[HSE06 on r²SCAN+rVV10 geometries] P21/c ZrO2 with 6.25% of the cations replaced by Al, charge-balanced by O vacancies at 1.56% site concentration, clamped to the polar phase's (001) plane at -1% biaxial strain, in its own lowest orientation, one quasi-random Zr30Al2O63 cell (remark: not checked against measurements): highest filled level relative to the polar Pca21 film's (aligned at the anions) = -0.07 eV, lowest empty level relative to the polar Pca21 film's (aligned at the anions) = -0.04 eV
[HSE06 on r²SCAN+rVV10 geometries] monoclinic (P21/c) Hf0.5Zr0.5O2 with Ti on 6.25% of the cation sites, clamped to the polar phase's (111) plane at +3% biaxial strain, in its own lowest orientation, one quasi-random Hf15Zr15Ti2O64 cell (remark: not checked against measurements): highest filled level relative to the polar Pca21 film's (aligned at the anions) = -0.09 eV, lowest empty level relative to the polar Pca21 film's (aligned at the anions) = 0.00 eV
[HSE06 on r²SCAN+rVV10 geometries] tetragonal P42/nmc HfO2 with Mg substituting 3.12% of the cation sites and charge-compensating vacancies on 1.56% of the O sites, clamped to the polar phase's (001) plane at 0% biaxial strain, in its own lowest orientation, one quasi-random Hf31MgO63 cell (remark: not checked against measurements; the tetragonal cell is distorted, and is tetragonal only on average): highest filled level relative to the polar Pca21 film's (aligned at the anions) = 0.02 eV, lowest empty level relative to the polar Pca21 film's (aligned at the anions) = 0.44 eV
[HSE06 on r²SCAN+rVV10 geometries] Ge:ZrO2 in the antipolar Pbca phase, 6.25 cation% Ge, clamped to the polar phase's (001) plane at -1% biaxial strain, in its own lowest orientation, one quasi-random Zr30Ge2O64 cell (remark: not checked against measurements): highest filled level relative to the polar Pca21 film's (aligned at the anions) = 0.09 eV, lowest empty level relative to the polar Pca21 film's (aligned at the anions) = -0.34 eV
[HSE06 on r²SCAN+rVV10 geometries] ZrO2 (polar orthorhombic Pca2₁) doped with Sc on 6.25% of the cation sublattice and charge-balanced by vacancies on 1.56% of O sites, clamped to the polar phase's (001) plane at -3% biaxial strain, in its own lowest orientation, one quasi-random Zr30Sc2O63 cell (remark: not checked against measurements): highest filled level relative to the polar Pca21 film's (aligned at the anions) = -0.16 eV, lowest empty level relative to the polar Pca21 film's (aligned at the anions) = -0.09 eV
[HSE06 on r²SCAN+rVV10 geometries] antipolar orthorhombic (Pbca) Hf0.5Zr0.5O2 doped with 6.25 cat.% La, charge-compensated by oxygen vacancies on 1.56% of the O sites, clamped to the polar phase's (111) plane at -2% biaxial strain, in its own lowest orientation, one quasi-random Hf15Zr15La2O63 cell (remark: not checked against measurements): highest filled level relative to the polar Pca21 film's (aligned at the anions) = 0.01 eV, lowest empty level relative to the polar Pca21 film's (aligned at the anions) = -0.06 eV
[HSE06 on r²SCAN+rVV10 geometries] monoclinic (P21/c) HfO2 with Sr on 3.12% of the cation sites and compensating vacancies on 1.56% of the O sites, clamped to the polar phase's (111) plane at 0% biaxial strain, in its own lowest orientation, one quasi-random Hf31SrO63 cell (remark: not checked against measurements; the monoclinic phase is strongly distorted): highest filled level relative to the polar Pca21 film's (aligned at the anions) = -0.03 eV, lowest empty level relative to the polar Pca21 film's (aligned at the anions) = 0.08 eV
[HSE06 on r²SCAN+rVV10 geometries] antipolar orthorhombic (Pbca) HfO2 doped with 3.12 cat.% Ca, charge-compensated by oxygen vacancies on 1.56% of the O sites, clamped to the polar phase's (111) plane at -1% biaxial strain, in its own lowest orientation, one quasi-random Hf31CaO63 cell (remark: not checked against measurements): highest filled level relative to the polar Pca21 film's (aligned at the anions) = -0.10 eV, lowest empty level relative to the polar Pca21 film's (aligned at the anions) = 0.11 eV
[HSE06 on r²SCAN+rVV10 geometries] antipolar orthorhombic (Pbca) Hf0.5Zr0.5O2 doped with 6.25 cat.% Sc, charge-compensated by oxygen vacancies on 1.56% of the O sites, clamped to the polar phase's (001) plane at -1% biaxial strain, in its own lowest orientation, one quasi-random Hf15Zr15Sc2O63 cell (remark: not checked against measurements): highest filled level relative to the polar Pca21 film's (aligned at the anions) = -0.11 eV, lowest empty level relative to the polar Pca21 film's (aligned at the anions) = -0.03 eV
[HSE06 on r²SCAN+rVV10 geometries] monoclinic HfO2 (P21/c), clamped to the polar phase's (011) plane at +2% biaxial strain, in its own lowest orientation (remark: not checked against measurements): highest filled level relative to the polar Pca21 film's (aligned at the anions) = -0.12 eV, lowest empty level relative to the polar Pca21 film's (aligned at the anions) = -0.36 eV
[HSE06 on r²SCAN+rVV10 geometries] tetragonal P42/nmc ZrO2 with Ba substituting 3.12% of the cation sites and charge-compensating vacancies on 1.56% of the O sites, clamped to the polar phase's (111) plane at -2% biaxial strain, in its own lowest orientation, one quasi-random Zr31BaO63 cell (remark: not checked against measurements; the tetragonal cell is distorted, and is tetragonal only on average): highest filled level relative to the polar Pca21 film's (aligned at the anions) = -0.10 eV, lowest empty level relative to the polar Pca21 film's (aligned at the anions) = 0.20 eV
[HSE06 on r²SCAN+rVV10 geometries] monoclinic (P21/c) Hf0.5Zr0.5O2, clamped to the polar phase's (001) plane at -1% biaxial strain, in its own lowest orientation, one quasi-random Hf16Zr16O64 cell (remark: not checked against measurements): highest filled level relative to the polar Pca21 film's (aligned at the anions) = -0.07 eV, lowest empty level relative to the polar Pca21 film's (aligned at the anions) = -0.32 eV
[HSE06 on r²SCAN+rVV10 geometries] ZrO2 (polar orthorhombic Pca2₁) doped with Y on 6.25% of the cation sublattice and charge-balanced by vacancies on 1.56% of O sites, clamped to the polar phase's (001) plane at 0% biaxial strain, in its own lowest orientation, one quasi-random Zr30Y2O63 cell (remark: not checked against measurements): highest filled level relative to the polar Pca21 film's (aligned at the anions) = 0.00 eV, lowest empty level relative to the polar Pca21 film's (aligned at the anions) = 0.00 eV
[HSE06 on r²SCAN+rVV10 geometries] polar o-Hf0.5Zr0.5O2 with 6.25% of the cations replaced by Ce, clamped to the polar phase's (111) plane at -1% biaxial strain, in its own lowest orientation, one quasi-random Hf15Zr15Ce2O64 cell (remark: not checked against measurements): highest filled level relative to the polar Pca21 film's (aligned at the anions) = 0.00 eV, lowest empty level relative to the polar Pca21 film's (aligned at the anions) = 0.00 eV
[HSE06 on r²SCAN+rVV10 geometries] Ce:ZrO2 in the antipolar Pbca phase, 6.25 cation% Ce, clamped to the polar phase's (001) plane at -3% biaxial strain, in its own lowest orientation, one quasi-random Zr30Ce2O64 cell (remark: not checked against measurements): highest filled level relative to the polar Pca21 film's (aligned at the anions) = -0.19 eV, lowest empty level relative to the polar Pca21 film's (aligned at the anions) = -0.13 eV
[HSE06 on r²SCAN+rVV10 geometries] Hf0.5Zr0.5O2 in the tetragonal P42/nmc phase with 6.25% germanium substitution on the cation sublattice, clamped to the polar phase's (111) plane at +2% biaxial strain, in its own lowest orientation, one quasi-random Hf15Zr15Ge2O64 cell (remark: not checked against measurements; the tetragonal cell is distorted, and is tetragonal only on average): highest filled level relative to the polar Pca21 film's (aligned at the anions) = -0.07 eV, lowest empty level relative to the polar Pca21 film's (aligned at the anions) = 0.21 eV
[HSE06 on r²SCAN+rVV10 geometries] tetragonal (P42/nmc) ZrO2 with Ca on 3.12% of the cation sites and compensating vacancies on 1.56% of the O sites, clamped to the polar phase's (111) plane at -3% biaxial strain, in its own lowest orientation, one quasi-random Zr31CaO63 cell (remark: not checked against measurements; the tetragonal cell is distorted, and is tetragonal only on average): highest filled level relative to the polar Pca21 film's (aligned at the anions) = -0.18 eV, lowest empty level relative to the polar Pca21 film's (aligned at the anions) = 0.24 eV
[HSE06 on r²SCAN+rVV10 geometries] Ti:ZrO2 in the antipolar Pbca phase, 6.25 cation% Ti, clamped to the polar phase's (001) plane at +3% biaxial strain, in its own lowest orientation, one quasi-random Zr30Ti2O64 cell (remark: not checked against measurements): highest filled level relative to the polar Pca21 film's (aligned at the anions) = -0.03 eV, lowest empty level relative to the polar Pca21 film's (aligned at the anions) = -0.28 eV
[HSE06 on r²SCAN+rVV10 geometries] tetragonal P42/nmc ZrO2 with Sr substituting 3.12% of the cation sites and charge-compensating vacancies on 1.56% of the O sites, clamped to the polar phase's (001) plane at -2% biaxial strain, in its own lowest orientation, one quasi-random Zr31SrO63 cell (remark: not checked against measurements): highest filled level relative to the polar Pca21 film's (aligned at the anions) = -0.01 eV, lowest empty level relative to the polar Pca21 film's (aligned at the anions) = 0.28 eV
[HSE06 on r²SCAN+rVV10 geometries] tetragonal P42/nmc Hf0.5Zr0.5O2 with Ca substituting 3.12% of the cation sites and charge-compensating vacancies on 1.56% of the O sites, clamped to the polar phase's (111) plane at +1% biaxial strain, in its own lowest orientation, one quasi-random Zr16Hf15CaO63 cell (remark: not checked against measurements): highest filled level relative to the polar Pca21 film's (aligned at the anions) = -0.10 eV, lowest empty level relative to the polar Pca21 film's (aligned at the anions) = 0.46 eV
[HSE06 on r²SCAN+rVV10 geometries] ZrO2 (polar orthorhombic Pca2₁) doped with Mg on 3.12% of the cation sublattice and charge-balanced by vacancies on 1.56% of O sites, clamped to the polar phase's (001) plane at +3% biaxial strain, in its own lowest orientation, one quasi-random Zr31MgO63 cell (remark: not checked against measurements): highest filled level relative to the polar Pca21 film's (aligned at the anions) = -0.02 eV, lowest empty level relative to the polar Pca21 film's (aligned at the anions) = 0.05 eV
[HSE06 on r²SCAN+rVV10 geometries] tetragonal P42/nmc Hf0.5Zr0.5O2 with Al substituting 6.25% of the cation sites and charge-compensating vacancies on 1.56% of the O sites, clamped to the polar phase's (001) plane at 0% biaxial strain, in its own lowest orientation, one quasi-random Hf15Zr15Al2O63 cell (remark: not checked against measurements; the tetragonal cell is distorted, and is tetragonal only on average): highest filled level relative to the polar Pca21 film's (aligned at the anions) = -0.11 eV, lowest empty level relative to the polar Pca21 film's (aligned at the anions) = 0.36 eV
[HSE06 on r²SCAN+rVV10 geometries] monoclinic ZrO2 (P21/c), clamped to the polar phase's (001) plane at -3% biaxial strain, in its own lowest orientation (remark: not checked against measurements): highest filled level relative to the polar Pca21 film's (aligned at the anions) = -0.15 eV, lowest empty level relative to the polar Pca21 film's (aligned at the anions) = -0.24 eV
[HSE06 on r²SCAN+rVV10 geometries] orthorhombic (oIII, Pca2_1) HfO2 with 1.56% of its oxygen sites left vacant without charge compensation, clamped to the polar phase's (111) plane at 0% biaxial strain, in its own lowest orientation, Hf32O63 cell (remark: not checked against measurements): highest filled level relative to the polar Pca21 film's (aligned at the anions) = -0.01 eV, lowest empty level relative to the polar Pca21 film's (aligned at the anions) = 0.00 eV
[HSE06 on r²SCAN+rVV10 geometries] antipolar orthorhombic (Pbca) HfO2 with Si on 6.25% of the cation sites, clamped to the polar phase's (111) plane at +2% biaxial strain, in its own lowest orientation, one quasi-random Hf30Si2O64 cell (remark: not checked against measurements; the polar phase is strongly distorted): highest filled level relative to the polar Pca21 film's (aligned at the anions) = 0.12 eV, lowest empty level relative to the polar Pca21 film's (aligned at the anions) = -0.38 eV
[HSE06 on r²SCAN+rVV10 geometries] Ce:HfO2 in the antipolar Pbca phase, 6.25 cation% Ce, clamped to the polar phase's (001) plane at 0% biaxial strain, in its own lowest orientation, one quasi-random Hf30Ce2O64 cell (remark: not checked against measurements): highest filled level relative to the polar Pca21 film's (aligned at the anions) = -0.12 eV, lowest empty level relative to the polar Pca21 film's (aligned at the anions) = 0.04 eV
[HSE06 on r²SCAN+rVV10 geometries] P21/c Hf0.5Zr0.5O2 with 6.25% of the cations replaced by Gd, charge-balanced by O vacancies at 1.56% site concentration, clamped to the polar phase's (001) plane at +3% biaxial strain, in its own lowest orientation, one quasi-random Hf15Zr15Gd2O63 cell (remark: not checked against measurements; 4f levels left out): highest filled level relative to the polar Pca21 film's (aligned at the anions) = 0.05 eV, lowest empty level relative to the polar Pca21 film's (aligned at the anions) = 0.51 eV
[HSE06 on r²SCAN+rVV10 geometries] antipolar orthorhombic (Pbca) Hf0.5Zr0.5O2 with Mg on 3.12% of the cation sites and compensating vacancies on 1.56% of the O sites, clamped to the polar phase's (001) plane at -1% biaxial strain, in its own lowest orientation, one quasi-random Zr16Hf15MgO63 cell (remark: not checked against measurements): highest filled level relative to the polar Pca21 film's (aligned at the anions) = -0.12 eV, lowest empty level relative to the polar Pca21 film's (aligned at the anions) = 0.04 eV
[HSE06 on r²SCAN+rVV10 geometries] tetragonal (P42/nmc) HfO2 with Ti on 6.25% of the cation sites, clamped to the polar phase's (111) plane at 0% biaxial strain, in its own lowest orientation, one quasi-random Hf30Ti2O64 cell (remark: not checked against measurements): highest filled level relative to the polar Pca21 film's (aligned at the anions) = -0.15 eV, lowest empty level relative to the polar Pca21 film's (aligned at the anions) = 0.37 eV
[HSE06 on r²SCAN+rVV10 geometries] tetragonal P42/nmc Hf0.5Zr0.5O2 with Y substituting 6.25% of the cation sites and charge-compensating vacancies on 1.56% of the O sites, clamped to the polar phase's (111) plane at +1% biaxial strain, in its own lowest orientation, one quasi-random Hf15Zr15Y2O63 cell (remark: not checked against measurements; the tetragonal cell is distorted, and is tetragonal only on average): highest filled level relative to the polar Pca21 film's (aligned at the anions) = -0.03 eV, lowest empty level relative to the polar Pca21 film's (aligned at the anions) = 0.73 eV
[HSE06 on r²SCAN+rVV10 geometries] antipolar orthorhombic (Pbca) HfO2 doped with 3.12 cat.% Ba, charge-compensated by oxygen vacancies on 1.56% of the O sites, clamped to the polar phase's (001) plane at 0% biaxial strain, in its own lowest orientation, one quasi-random Hf31BaO63 cell (remark: not checked against measurements): highest filled level relative to the polar Pca21 film's (aligned at the anions) = -0.08 eV, lowest empty level relative to the polar Pca21 film's (aligned at the anions) = 0.16 eV